Computed values

Q: What does PBEsol on HSE06 geometries give for a Be–Hf defect pair (BeGa–HfGa) in beta-gallium oxide (charge +1, spin 1/2, on the Ga site with 4 O at a mean 1.84 Å and the Ga site with 6 O at a mean 2.00 Å, about C1 symmetry, nucleus: Ga with 6 O at 1.92 to 2.11 Å, 2.11 Å from the atom with the most spin)?
A: The C_Q(⁶⁹Ga) is 17.5 MHz and the spin density integrated over the atom's Voronoi cell is -0.006 electrons.

Q: What does r2SCAN on HSE06 geometries give for As on N's site next to Cd on Ga's site in wurtzite GaN [P63mc] (charge 0, spin 1/2, about Cs symmetry, nucleus: Ga with 3 N at 1.92 to 1.94 Å and 1 As at 2.28 Å, 2.28 Å from the atom with the most spin)?
A: The C_Q(⁶⁹Ga) is 16.1 MHz and the spin density integrated over the atom's Voronoi cell is 0.006 electrons.